Computed values

When GaMn4Ti (F-43m, No. 216) is calculated with PET-OMat-S (machine-learned potential), the mean atomic volume is 12 Å³ per atom.